Computed values

beta-MnSe, (110) surface plane, top layer MnSe, then MnSe
functional: DFT-r2SCAN
height of occupied surface states above the valence-band maximum (VBM): 0.21 eV
direction-averaged surface stress (tensile positive): 0.2 N/m

K2Nd(NO3)5·2H2O (Fdd2), (010) surface, ending in H (out of KOH) over H, O, KO (out of KOH), N, 2 O, O, O, O, O, N, NdNO, N, O, O, O, O, 2 O, N, KOH, H, O, O, H, KOH and N
functional: DFT-r2SCAN
remark: 4f levels left out
height of occupied surface states above the valence-band maximum (VBM): 0.17 eV
direction-averaged surface stress (tensile positive): 0.0 N/m

monoclinic BaY4Si5O17 (P21/m, No. 11), (100) surface plane, top layer 2 O, then Y2O7
functional: DFT-r2SCAN
height of occupied surface states above the valence-band maximum (VBM): 0.67 eV
lowest empty surface level below the bottom of the conduction band: 0.40 eV
direction-averaged surface stress (tensile positive): 1.5 N/m

monoclinic Ca5GeSe6 (C2/m, No. 12), (111) surface plane, top layer Ca2Se2, then CaGeSe2
functional: r2SCAN+rVV10
height of occupied surface states above the valence-band maximum (VBM): 0.15 eV
direction-averaged surface stress (tensile positive): 0.2 N/m

yavapaiite-type BaSn(PO4)2, (001) surface plane, top layer half a layer of Ba, then O
functional: DFT-r2SCAN
height of occupied surface states above the valence-band maximum (VBM): 0.29 eV
direction-averaged surface stress (tensile positive): -0.8 N/m

rhombohedral Li8PbO6 (R-3, No. 148), (2-1-13) surface plane, top layer Li, then Li, Li and 2 O
functional: DFT-r2SCAN
height of occupied surface states above the valence-band maximum (VBM): 0.25 eV
lowest empty surface level below the bottom of the conduction band: 0.63 eV
direction-averaged surface stress (tensile positive): 1.7 N/m

cubic PtAsP (P213, No. 198), (110) surface plane, top layer As, then Pt2AsP
functional: DFT-r2SCAN
height of occupied surface states above the valence-band maximum (VBM): 0.18 eV
lowest empty surface level below the bottom of the conduction band: 0.34 eV
direction-averaged surface stress (tensile positive): 1.5 N/m

monoclinic Sr2HoRuO6 (P21/c, No. 14), (10-1) surface plane, top layer O, then O and O
functional: DFT-r2SCAN
remark: 4f levels left out
height of occupied surface states above the valence-band maximum (VBM): 0.16 eV
direction-averaged surface stress (tensile positive): 0.7 N/m

orthorhombic KPrF4 (Pnma, No. 62), (100) surface plane, top layer half a layer of F, then 2 F and F
functional: DFT-r2SCAN
remark: 4f levels left out
height of occupied surface states above the valence-band maximum (VBM): 0.39 eV
lowest empty surface level below the bottom of the conduction band: 1.11 eV
direction-averaged surface stress (tensile positive): 0.9 N/m

Sr2BiInSe5 (Cmc21), (010) surface, ending in Se over Se
functional: r2SCAN+rVV10
height of occupied surface states above the valence-band maximum (VBM): 0.32 eV
direction-averaged surface stress (tensile positive): 0.1 N/m

B2 BaSe, (110) surface plane, top layer BaSe, then BaSe
functional: r2SCAN+rVV10
height of occupied surface states above the valence-band maximum (VBM): 0.43 eV
direction-averaged surface stress (tensile positive): 0.9 N/m

monoclinic SrTi(PO4)2 (C2/m, No. 12), (100) surface plane, top layer O, then O
functional: DFT-r2SCAN
height of occupied surface states above the valence-band maximum (VBM): 1.37 eV
direction-averaged surface stress (tensile positive): 0.8 N/m

monoclinic Ba2Si3O8 (P21, No. 4), (001) surface plane, top layer O, then Ba
functional: DFT-r2SCAN
height of occupied surface states above the valence-band maximum (VBM): 1.92 eV
lowest empty surface level below the bottom of the conduction band: 1.46 eV
direction-averaged surface stress (tensile positive): -0.6 N/m

AgMo3O6(PO4)2 (P21/m), (100) surface, ending in Ag over O
functional: r2SCAN+U
height of occupied surface states above the valence-band maximum (VBM): 0.15 eV
direction-averaged surface stress (tensile positive): -0.2 N/m

triclinic NiSb2F12 (P-1, No. 2), (011) surface plane, top layer F, then F and F
functional: r2SCAN+U+rVV10
height of occupied surface states above the valence-band maximum (VBM): 0.22 eV
direction-averaged surface stress (tensile positive): 0.2 N/m

orthorhombic Ba3Sc(CO3)F7 (Cmcm, No. 63), (010) surface plane, top layer Sc, then 4 F and 2 Ba
functional: DFT-r2SCAN
height of occupied surface states above the valence-band maximum (VBM): 1.13 eV
lowest empty surface level below the bottom of the conduction band: 0.44 eV
direction-averaged surface stress (tensile positive): -0.1 N/m